DFT results

compound; case; method; remark; result
ZnO (space group P63mc) doped with 2.6×10²¹ cm⁻³ As (6.25% of the Zn sublattice); periodic charge-neutral dopants, lattice of the undoped crystal from r2SCAN, site point group m, no spin-orbit coupling; LAK on r²SCAN geometries; not checked against measurements; "VBM shift upon doping, with host-core alignment -0.019 eV; valence-band-edge spectral weight after doping 66 %; VBM weight on As 0.1 %; CBM shift upon doping, with host-core alignment 0.475 eV; spectral weight retained by the conduction band edge 77 %; CBM weight on As 7.3 %"
InSb (F-43m) with C replacing 1.56% of the In atoms (2.3×10²⁰ cm⁻³); without spin-orbit coupling, r2SCAN+rVV10 cell size and shape kept as before doping, periodically spaced neutral dopants; TASK on r²SCAN geometries; not checked against measurements; "VBM shift upon doping, with host-core alignment -0.012 eV; valence-band-edge spectral weight after doping 97 %; VBM weight on C 0.2 %"
heavily zinc-doped GaAlAs₂ (P-4m2) with 12.5% gallium-site substitution (1.4×10²¹ cm⁻³); periodically doped ordered alloy, neutral impurities, r2SCAN cell parameters from before doping, excluding SOC; TASK on r²SCAN geometries; not checked against measurements; "VBM shift upon doping, with host-core alignment 0.151 eV; valence-band-edge spectral weight after doping 96 %; VBM weight on Zn 3.8 %; CBM shift upon doping, with host-core alignment 0.189 eV; spectral weight retained by the conduction band edge 95 %; CBM weight on Zn 2.5 %"
Se-substituted 2H-MoTe₂ (P63/mmc, 6.25% of the Te sublattice, 1.6×10²¹ dopants/cm³); ordered uncharged dopants in a bulk layered crystal, r2SCAN+rVV10-optimized lattice of the undoped material, spin-orbit effects ignored; r²SCAN on r²SCAN+rVV10 geometries; not checked against measurements; "VBM shift upon doping, with host-core alignment 0.022 eV; valence-band-edge spectral weight after doping 98 %; VBM weight on Se 2.4 %; CBM shift upon doping, with host-core alignment 0.007 eV; spectral weight retained by the conduction band edge 84 %; CBM weight on Se 1.0 %"
MgZnO₂, Pmc2₁ phase, with 6.25% of Zn replaced by Mo (1.3 × 10^21 cm^-3); ordered alloy, periodic array of neutral dopants, at the undoped r2SCAN lattice, site symmetry 1, no spin-orbit coupling; r²SCAN; "not checked against measurements; another form is close in energy, and other methods may prefer it; dopant states pin the Fermi level, so the carrier count is an estimate"; "VBM shift upon doping, with host-core alignment -0.055 eV; valence-band-edge spectral weight after doping 89 %; VBM weight on Mo 0.2 %; difference in valence band edge energy between spin channels (minority minus majority) 0.015 eV; CBM shift upon doping, with host-core alignment -0.162 eV; spectral weight retained by the conduction band edge 63 %"
Mo-doped cubic SrTiO₃ (Pm-3m) with 3.7% of the Ti sites substituted (6.2×10²⁰ cm⁻³); periodic array of neutral dopants, at the undoped r2SCAN lattice, site symmetry 4/mmm, no spin-orbit coupling; r²SCAN; "not checked against measurements; another form is close in energy, and other methods may prefer it; its carriers are neither clearly free nor bound"; "VBM shift upon doping, with host-core alignment -0.032 eV; valence-band-edge spectral weight after doping 99 %; VBM weight on Mo 0.0 %; difference in valence band edge energy between spin channels (minority minus majority) 0.001 eV"
InAs (F-43m) with Sb replacing 3.12% of the As atoms (5.6×10²⁰ cm⁻³); without spin-orbit coupling, r2SCAN+rVV10 cell size and shape kept as before doping, periodically spaced neutral dopants; TASK on r²SCAN geometries; not checked against measurements; "VBM shift upon doping, with host-core alignment 0.038 eV; valence-band-edge spectral weight after doping 98 %; VBM weight on Sb 5.8 %; CBM shift upon doping, with host-core alignment 0.042 eV; spectral weight retained by the conduction band edge 99 %; CBM weight on Sb 1.2 %"
V-doped 2H-MoTe₂ (P63/mmc) with 4.17% of Mo sites substituted (5.4×10²⁰ cm⁻³); ordered uncharged dopants in a bulk layered crystal, r2SCAN+rVV10-optimized lattice of the undoped material, spin-orbit effects ignored; TASK on r²SCAN+rVV10 geometries; not checked against measurements; "VBM shift upon doping, with host-core alignment 0.062 eV; valence-band-edge spectral weight after doping 94 %; VBM weight on V 6.0 %; CBM shift upon doping, with host-core alignment 0.024 eV; spectral weight retained by the conduction band edge 99 %; CBM weight on V 2.4 %"
α-Ga₂O₃ (R-3c) doped with Zr on 6.25% of the Ga sites (2.6×10²¹ cm⁻³); without spin-orbit coupling, periodic arrangement of neutral dopant atoms, undoped bulk r2SCAN cell dimensions; HSE06 on r²SCAN geometries; not checked against measurements; "VBM shift upon doping, with host-core alignment -0.143 eV; valence-band-edge spectral weight after doping 92 %; VBM weight on Zr 0.2 %; CBM shift upon doping, with host-core alignment -0.082 eV; spectral weight retained by the conduction band edge 93 %; CBM weight on Zr 0.9 %"
cubic BN (F-43m) doped with Sn on 3.12% of the B sites (2.7×10²¹ cm⁻³); without spin-orbit coupling, periodic arrangement of neutral dopant atoms, undoped bulk r2SCAN cell dimensions; HSE06 on r²SCAN geometries; not checked against measurements; "VBM shift upon doping, with host-core alignment -0.022 eV; valence-band-edge spectral weight after doping 92 %; VBM weight on Sn 2.6 %; CBM shift upon doping, with host-core alignment -0.300 eV; spectral weight retained by the conduction band edge 96 %; CBM weight on Sn 13 %"
R3m-phase InGaZnO₄ doped on the In site at Mn/(Mn + In) = 11.1 at.% (1.4×10²¹ Mn atoms/cm³); ordered uncharged dopants in a crystal with separate gallium and zinc layers, r2SCAN-optimized lattice of the undoped material, spin-orbit effects ignored; LAK on r²SCAN geometries; not checked against measurements; "VBM shift upon doping, with host-core alignment -0.001 eV; valence-band-edge spectral weight after doping 97 %; VBM weight on Mn 0.2 %; difference in valence band edge energy between spin channels (minority minus majority) -0.001 eV; CBM shift upon doping, with host-core alignment 0.082 eV; spectral weight retained by the conduction band edge 99 %"
MgZnO2 (Pmc21) with Ta on 6.25% of the Mg sites (1.3×10²¹ cm⁻³); ordered alloy, periodic array of neutral dopants, at the undoped r2SCAN lattice, site symmetry 1, no spin-orbit coupling; HSE06 on r²SCAN geometries; "not checked against measurements; another form is close in energy, and other methods may prefer it"; "VBM shift upon doping, with host-core alignment -0.060 eV; valence-band-edge spectral weight after doping 82 %; VBM weight on Ta 0.5 %; CBM shift upon doping, with host-core alignment 0.309 eV; spectral weight retained by the conduction band edge 59 %; CBM weight on Ta 26 %"